Computed values

Within PBEsol+DMFT, a sheet of monoclinic VMoWSe₆ (Cm) (number of layers: 1) is found to have a largest lasting moment of a d shell in the paramagnet of 0.630 μB, a largest instantaneous moment of a d shell of 1.878 μB and a mass enhancement of the quasiparticles of 1.560.

Ca2MgAu (P4/mmm) was studied in SG4, where its mean Fermi velocity equals 4.849 10⁵ m/s.

Within rev-vdW-DF2, a (001) film of RhPt3In (about 8 Å thick ({110} on the underlying tetragonal axes)) is found to have a density of states within about 0.2 eV of the Fermi level of 1.096 states/eV per atom.

Within PBEsol, hexagonal ordered Ba₀.₅Sr₀.₅NiO₃ (P6̄m2) is found to have a volume of 12 Å³ per atom.

The (010) surface plane of monoclinic GaNi₂S₃ (Cc) (16.2 Å thick) was studied in vdW-DF3-opt2 (remark: doubtful: it includes the strain energy of another functional's geometry), where its surface energy equals 0.8 J/m².

Within r2SCAN, hexagonal ZnRbP (P6̄m2) is found to have a volume of 26 Å³ per atom.

A neutral Pd-on-Si antisite defect (site 1 of 3) in tetragonal PdPt₃Sr₂Si₄ (P4̄m2) (30-atom supercell, referenced to the pure elements) was studied in HSE06 (remark: doubtful: it includes the strain energy of another functional's geometry), where its formation energy equals 0.7 eV.

Within HSE06, orthorhombic VCa₂O₃ (Immm) is found to have a lattice constant a of 3.267 Å, a lattice constant b of 4.635 Å and a lattice constant c of 9.767 Å.

Within r2SCAN, Ta substituting for Ti (site 2 of 2) in Ti3VC3 (Cmcm) (1 in 12) is found to have a lattice constant a of 8.275 Å, a lattice constant b of 8.669 Å, a lattice constant c of 4.373 Å, a mean distance from the doped site to its 5 nearest neighbours of 2.183 Å and a change in volume per atom of 0.590 %.

trigonal Bi₂AgPt (P3̄m1) was studied in HSE12s, where its density of states within about 0.4 eV of the Fermi level equals 0.310 states/eV per atom.

monoclinic MoKRbCl₄Br₂ (C2) was studied in HISS, where its calculated band gap equals 2.2 eV.

rhombohedral RhKTe₂ (R3̄m) was studied in r2SCAN, where its lattice constant a equals 4.107 Å and its lattice constant c equals 23.13 Å.